According to r²SCAN shifted to the HSE06 gap with spin–orbit coupling, tetragonal Hf$_{2}$FePtBi$_{2}$ (I$\bar{4}$2d) has a theoretical E$_{onset}$ − E$_{g}$ of 0.17 eV, a direct absorption onset at α = 10 μm⁻¹ of 1.74 eV, an optical absorption coefficient for vertical transitions at a wavelength of 589 nm of 41 per μm and an ideal solar cell efficiency η (thickness L = 0.5 μm, direct absorption) of 20.6 %.
According to r²SCAN shifted to the HSE06 gap, rhombohedral TbBe$_{3}$P$_{3}$ (R$\bar{3}$) (remark: 4f levels left out) has a theoretical E$_{onset}$ − E$_{g}$ of 0.88 eV, a direct absorption onset at α = 10 μm⁻¹ of 2.14 eV, an optical absorption coefficient for vertical transitions at a wavelength of 589 nm of 8.3 per μm and an ideal solar cell efficiency η (thickness L = 0.5 μm, direct absorption) of 11.0 %.
At the r²SCAN shifted to the HSE06 gap level, monoclinic ordered RuAs$_{0.5}$P$_{1.5}$ (Pm) shows a theoretical E$_{onset}$ − E$_{g}$ of 0.80 eV, a direct absorption onset at α = 10 μm⁻¹ of 2.08 eV, an optical absorption coefficient for vertical transitions at a wavelength of 589 nm of 11 per μm and an ideal solar cell efficiency η (thickness L = 0.5 μm, direct absorption) of 11.9 %.
At the r²SCAN shifted to the HSE06 gap level, monoclinic AgZnF$_{5}$ (C2/c) shows a theoretical E$_{onset}$ − E$_{g}$ of 0.38 eV, a direct absorption onset at α = 10 μm⁻¹ of 1.99 eV, an optical absorption coefficient for vertical transitions at a wavelength of 589 nm of 12 per μm and an ideal solar cell efficiency η (thickness L = 0.5 μm, direct absorption) of 19.3 %.
At the r²SCAN shifted to the HSE06 gap level, hexagonal GaAmO$_{3}$ (P6$_{3}$/mmc) shows a theoretical E$_{onset}$ − E$_{g}$ of 0.04 eV, a direct absorption onset at α = 10 μm⁻¹ of 2.66 eV, an optical absorption coefficient for vertical transitions at a wavelength of 589 nm of 0.89 per μm and an ideal solar cell efficiency η (thickness L = 0.5 μm, direct absorption) of 18.8 %.
According to r²SCAN shifted to the HSE06 gap, monoclinic K$_{3}$AmO$_{4}$ (P2/c) has a theoretical E$_{onset}$ − E$_{g}$ of 0.21 eV, a direct absorption onset at α = 10 μm⁻¹ of 2.30 eV, an optical absorption coefficient for vertical transitions at a wavelength of 589 nm of 0.00 per μm and an ideal solar cell efficiency η (thickness L = 0.5 μm, direct absorption) of 14.8 %.
According to r²SCAN shifted to the HSE06 gap, NaAgCuF6 (P42nm) has a theoretical E$_{onset}$ − E$_{g}$ of 0.11 eV, a direct absorption onset at α = 10 μm⁻¹ of 2.79 eV, an optical absorption coefficient for vertical transitions at a wavelength of 589 nm of 0.00 per μm and an ideal solar cell efficiency η (thickness L = 0.5 μm, direct absorption) of 15.9 %.
At the r²SCAN+U shifted to the HSE06 gap level, orthorhombic MnUO$_{4}$ (Imma) shows a theoretical E$_{onset}$ − E$_{g}$ of 0.19 eV, a direct absorption onset at α = 10 μm⁻¹ of 2.34 eV, an optical absorption coefficient for vertical transitions at a wavelength of 589 nm of 0.079 per μm and an ideal solar cell efficiency η (thickness L = 0.5 μm, direct absorption) of 17.7 %.